Calculated properties

At the TM level, Y₈SnSb₃Te₄ (R3̄m) shows an electronic density of states near the Fermi level (within about 0.4 eV) of 0.359 states/eV per atom.
At the PET-OMat-S+D3(BJ) (machine-learned potential) level, YHfCoAs₂ (P6₃mc) shows a softest optical mode frequency at q = 0 (negative if unstable) of 63.21 cm⁻¹.
At the DFT-r2SCAN level, the (010) surface plane of Y₆CSe₃S₂ (C2/m) (film thickness 5.8 Å) shows a surface energy of 1.01 J/m^2.
According to r2SCAN+SOC, Cu substituting for Ni in RuCoNi2Si8 (Fmmm) (1 in 4) has an electronic density of states near the Fermi level (within about 0.4 eV) of 0.244 states/eV per atom.
According to DFT-r2SCAN, a (101̄0) thin film of CaAg₂In (~8 Å thick, indexed on the ordered crystal's axes, outermost Ag replaced by Cd) has a workfunction of 3.33 eV.
According to DFT-r2SCAN, MgSnP₂O₈ (C2/m) has an energy at which optical absorption first reaches 10 per micrometre of 5.540 eV, a reflectance at 589 nm of 6.851 %, a real refractive index (589 nm) of 1.709, an extinction coefficient κ (λ = 589 nm) of 0.000, a real refractive index (193 nm) of 1.872 and an extinction coefficient κ (λ = 193 nm) of 0.220.
At the PET-OMAD-S (machine-learned potential) level, ordered Al₀.₅Ga₀.₅P₀.₅Sb₀.₅ (Pm) shows a modulus of rigidity (Hill average) of 32.67 GPa, a Hill Young's modulus EH of 83.42 GPa, a Γ-point frequency of the computational cell's topmost phonon branch of 409.8 cm⁻¹, a formation energy referenced to the Pmn21 phases of Ga₂PSb and Al₂PSb of 3.680 meV atom⁻¹, a Poisson's ratio (Hill) of 0.277 and a Vickers hardness HV from an empirical formula of 4.933 GPa.
At the r2SCAN+D3(BJ) level, S_{Se}× (site 3 of 3) in ordered Hf₀.₅Zr₀.₅S₀.₅Se₁.₅ (P3̄m1) (48-atom host supercell) shows an average outward relaxation of the first-neighbor shell around the defect of -0.027 angstrom and a largest displacement of a host atom of 0.029 angstrom.